First-principles data

We ran MS2 on a sheet of PbZnSe2 (R3m) (2 layers) and found that its ionization energy is 5.81 eV.